DFT results

crystal & symmetry & system & method & remark & result \\
\hline
Fe & Im-3m & in shear on (112) along [11-1], other stresses relaxed & PBEsol & - & strain perpendicular to the slip plane at a shear strain of 21% 1.8 % \\
Ru$_2$Al$_3$ & I4/mmm, no. 139 & Os$_2$Al$_3$-type phase, under pure shear stress on (110) along [1$\bar{1}$0] & r2SCAN & - & strain perpendicular to the slip plane at a shear strain of 18.6% 1.8 %; strain perpendicular to the slip plane at a shear strain of 19.2% 1.9 %; strain perpendicular to the slip plane at a shear strain of 20.1% 2.0 %; strain perpendicular to the slip plane at a shear strain of 21% 2.1 % \\
AlP (aluminum phosphide) & F$\bar{4}$3m, no. 216 & pure shear stress on the (111) plane in the [11$\bar{2}$] direction & r2SCAN & - & strain perpendicular to the slip plane at a shear strain of 1.4% 0.0 %; strain perpendicular to the slip plane at a shear strain of 3.5% 0.0 %; strain perpendicular to the slip plane at a shear strain of 7% 0.0 %; strain perpendicular to the slip plane at a shear strain of 10.5% 0.0 %; strain perpendicular to the slip plane at a shear strain of 14% -0.1 %; strain perpendicular to the slip plane at a shear strain of 17.5% -0.2 % \\
MgAl2O4 & Fd-3m & spinel structure, in shear on (111) along [-1-12], other stresses relaxed & r2SCAN & past the first instability in r2SCAN & strain perpendicular to the slip plane at a shear strain of 24.5% 2.2 %; strain perpendicular to the slip plane at a shear strain of 28% 3.0 %; strain perpendicular to the slip plane at a shear strain of 31.5% 3.8 %; strain perpendicular to the slip plane at a shear strain of 35% 4.6 % \\
WC (tungsten carbide) & P$\bar{6}$m2, no. 187 & WC-type, (0001)[1$\bar{1}$00] shear under constant 2 GPa hydrostatic tension, other stress components relaxed, stress and strain relative to the hydrostatic state & r2SCAN & - & strain perpendicular to the slip plane at a shear strain of 15.5% 0.8 %; strain perpendicular to the slip plane at a shear strain of 17.5% 1.0 %; strain perpendicular to the slip plane at a shear strain of 21% 1.2 % \\
TaAl3 & I4/mmm & D022 structure, in shear on (001) along [110], other stresses relaxed & r2SCAN & past the first instability in r2SCAN & strain perpendicular to the slip plane at a shear strain of 21% 3.9 %; strain perpendicular to the slip plane at a shear strain of 24.5% 5.2 %; strain perpendicular to the slip plane at a shear strain of 28% 6.4 %; strain perpendicular to the slip plane at a shear strain of 31.5% 7.5 %; strain perpendicular to the slip plane at a shear strain of 35% 8.6 % \\
BaTiO$_3$ (barium titanate) & P4mm, no. 99 & tetragonal perovskite, sheared along [101] on the (010) plane, otherwise stress-free & r2SCAN & in r2SCAN the structure is unstable, or nearly so, even before it's strained & strain perpendicular to the slip plane at a shear strain of 1.4% 2.3 % \\
TiAl & P4/mmm & L10 structure, in shear on (111) along [11-2], other stresses relaxed & r2SCAN & run without spin, though a magnetic state lies lower at the highest stress; past the first instability in r2SCAN & strain perpendicular to the slip plane at a shear strain of 14% 0.8 %; strain perpendicular to the slip plane at a shear strain of 17.5% 1.1 %; strain perpendicular to the slip plane at a shear strain of 21% 1.3 %; strain perpendicular to the slip plane at a shear strain of 22.8% 1.4 %; strain perpendicular to the slip plane at a shear strain of 24.5% 1.4 % \\
Co (cobalt) & P6$_3$/mmc, no. 194 & pure shear stress on the (10$\bar{1}$0) plane in the [0001] direction & PBEsol & - & strain perpendicular to the slip plane at a shear strain of 10.9% -1.2 %; strain perpendicular to the slip plane at a shear strain of 11.4% -1.4 %; strain perpendicular to the slip plane at a shear strain of 12.2% -1.9 %; strain perpendicular to the slip plane at a shear strain of 14% -2.9 % \\
VSi2 & P6222 & C40 structure, in shear on (0001) along [01-10], other stresses relaxed & r2SCAN & - & strain perpendicular to the slip plane at a shear strain of 1.4% 0.0 %; strain perpendicular to the slip plane at a shear strain of 3.5% 0.1 %; strain perpendicular to the slip plane at a shear strain of 7% 0.2 %; strain perpendicular to the slip plane at a shear strain of 10.5% 0.5 %; strain perpendicular to the slip plane at a shear strain of 14% 0.9 %; strain perpendicular to the slip plane at a shear strain of 17.5% 1.4 % \\